{"compound": "ZnAlBS4", "space_group": "I-4", "method": "DFT-r2SCAN", "remark": "signs depend on the cell's orientation", "ions' part of the Pockels coefficient (r41) [pm/V]": 0.41, "ions' part of the Pockels coefficient (r63) [pm/V]": -0.36, "ions' part of the Pockels coefficient (r51) [pm/V]": 0.11, "ions' part of the Pockels coefficient (r13) [pm/V]": -0.08}
{"compound": "thallium mercury chloride TlHgCl3", "space_group": "Pnma", "system": "n-type conduction", "method": "HSE06+SOC", "Seebeck coefficient at 900 K (doping 1e+18 per cm³) [μV/K]": -668, "Seebeck coefficient at 900 K (doping 1e+19 per cm³) [μV/K]": -470, "Seebeck coefficient at 900 K (doping 1e+20 per cm³) [μV/K]": -273, "Seebeck coefficient at 900 K (doping 1e+21 per cm³) [μV/K]": -90}
{"compound": "hafnium germanide Hf5Ge3", "space_group": "P6_3/mcm", "system": "temp. 600 K", "method": "DFT-r2SCAN", "remark": "metallic, and in good metals electrons carry most of the heat; by r2SCAN, their part is 20 W/(m K) at 300 K; the lattice part leaves out scattering by electrons, so may be too high", "lattice thermal conductivity within one 100 nm grain (a) [W/(m K)]": 2.3, "lattice thermal conductivity within one 100 nm grain (b) [W/(m K)]": 2.3, "lattice thermal conductivity within one 100 nm grain (c) [W/(m K)]": 4.2}
{"compound": "bismuth zinc palladium oxide Bi2ZnPdO6", "space_group": "R3", "method": "DFT-r2SCAN", "remark": "signs depend on the cell's orientation", "second-harmonic coefficient (d22) [pm/V]": 42.9, "second-harmonic coefficient (d33) [pm/V]": -29.7, "second-harmonic coefficient (d11) [pm/V]": 8.71, "second-harmonic coefficient (d31) [pm/V]": -2.10}